Calculated properties

Formula  Symmetry  Theory  Remark  Excess enthalpy over a mechanical mixture of R-3m AgAlO2 and R-3m AgScO2 [meV/atom]
Ag3Sc2AlO6  C2/m, no. 12  HSE06  doubtful: it includes the strain energy of another functional's geometry  27.21